crystal; case; method; Zn–N(ring) WBI; WBI(Zn–N_amine); Zn–O(carboxyl) Wiberg bond index; lowest Zn–O(H2O) WBI; maximum Zn–OH₂ Wiberg bond index
[Zn(C6H8N3O2)(H2O)3]⁺(aq); "octahedral, singlet, ligand bound by 1 amine N, 1 carboxyl O and 1 ring N, protonated at ring N; ligand, in any protonation state: L-histidinate"; ωB97M-V/SMD//B3LYP-D4 with no outer waters; 0.15; 0.14; 0.10; 0.09; 0.10